Computed values

| Crystal | Space group | Functional | V/N [A^3/atom] |
|---|---|---|---|
| InAg2BSe4 | I-4, No. 82 | HSE06 | 23.5 |
| HfSiC2 | Pmn21, No. 31 | PET-MAD-S 1.6 (machine-learned potential) | 11.5 |
| MgSiP2O8 | C2/m, No. 12 | PET-OMAD-S (machine-learned potential) | 10.1 |
| InCuAuPd | P-1, No. 2 | r²SCAN | 16.0 |